r2SCAN+rVV10 predicts that the etch step (*Si)2(*SiCl)Si• + HCl(g) → (*Si)2(*SiCl)SiCl + H(g) (the dangling bond taking Cl from HCl) on Cl-terminated Si(100)-(2×1) (one Cl per dimer atom) (simulation cell of 1.18 nm²) has a zero-point correction ΔE_ZPE to the energy of reaction from isolated reactants to isolated products of -0.14 eV.

r2SCAN+rVV10 gives the reaction BH3(g) → BH2* + H* (dissociative adsorption) at the two atoms of one dimer (bare Ge and bare Ge) on clean Ge(001)-2×1, strained by −3.0% in its plane (2.41 nm² cell) (remark: other bonds change too) a change in zero-point energy from the separated reactants to the product of 0.06 eV.